Simulation summary

1. In2PbGeTe2 (Cm): r²SCAN+D3(BJ) E_mix (ref. InGeTe and InPbTe, both R-3m) -4.512 meV per atom